First-principles data

Na2CdSnS4 [I-42m] by r2SCAN+rVV10 → energy of formation -0.92 eV per atom
Li5Pb [P-3m1] by r²SCAN → spin polarisation of the current, negative for the minority spin 0.0 %, lowest plasma frequency of any direction 4.52 eV, highest plasma frequency of any direction 4.59 eV, resistivity times mean free path 15.3 10⁻¹⁶ Ω m², resistivity times mean free path, along the best axis 15.1 10⁻¹⁶ Ω m², resistivity times mean free path, along the worst axis 15.3 10⁻¹⁶ Ω m²
sodium tricyanomethanide [P-1] by r²SCAN → energy of formation 0.12 eV per atom
MnPdAs2 [P-3m1] by r²SCAN → spin polarisation of the current, negative for the minority spin 0.0 %, lowest plasma frequency of any direction 4.42 eV, highest plasma frequency of any direction 4.69 eV, resistivity times mean free path 13.8 10⁻¹⁶ Ω m², resistivity times mean free path, along the best axis 13.2 10⁻¹⁶ Ω m², resistivity times mean free path, along the worst axis 15.4 10⁻¹⁶ Ω m²